Formula	Space group	Functional	Enthalpy of formation [eV atom⁻¹]
KY(CN₂)₂	Pbcn	r2SCAN	-0.89
CaMg14Al	Amm2	r2SCAN	0.01
AgScSnSe₃	Cmcm	r2SCAN	-0.96
NiRu₂Pt₈	C2/m	r2SCAN	-0.02
V₄S₉Br₄	P4/nmm	r2SCAN+rVV10	-0.90
Ni₂₀Ga₃B₆	Fm-3m	r2SCAN	-0.32
Cs₂Cu₃CoF₁₂	C2/m	r2SCAN+U	-2.24
C₁₄H₁₄CoN₂O₄	P-1	r2SCAN+rVV10	-0.29